Calculated properties

Calculations on the carbon–vacancy complex (C_B–V_N) in h-BN (0 charge state, lattice parameters fixed at experimental values) with r2SCAN (remark: the vacancy's electrons may be shared out unevenly) yield a Bader effective charge of an individual N atom at a distance of 1.8 Å from the defect center of -1.92 e, a Bader effective charge of an individual N atom at a distance of 1.9 Å from the defect center of -1.93 e, a 2-atom average of the B net atomic charge (Bader) at 1.9 Å from the defect center of 1.48 e, a 2-atom average of the N net atomic charge (Bader) at 2.5 Å from the defect center of -2.19 e, a 2-atom average of the B net atomic charge (Bader) at 2.5 Å from the defect center of 2.21 e and a Bader effective charge of an individual B atom at a distance of 3.1 Å from the defect center of 2.21 e.
Calculations on a strontium-on-gallium substitution in hexagonal GaN (charge -1, atom: N with 3 Ga at 1.88 Å and 1 Sr at 2.33 Å, 2.3 Å from the defect) with r2SCAN yield a ground-state Bader charge of N of -1.67 e and a change in N Bader charge relative to the perfect crystal of -0.06 e.
With r2SCAN on r2SCAN+rVV10 geometries, we obtain for an N atom (in C2H6N; bonded to 2 C, and to Ti of the surface) of the adsorbed product of the step Sn(NMe2)4 → Sn(NMe2)3* + NMe2* on clean TiN(100) surface (adsorption density 0.86 nm⁻²) (remark: the product may have lower forms) a ground-state Bader charge of N of -1.24 e.
Calculations on N on O's site next to P on Si's site in ZrSiO4 (I41/amd) (charge -2, atom: N with 1 P at 1.57 Å and 2 Zr at 2.12 to 2.16 Å, part of the defect) with r2SCAN yield a ground-state Bader charge of N of -1.86 e.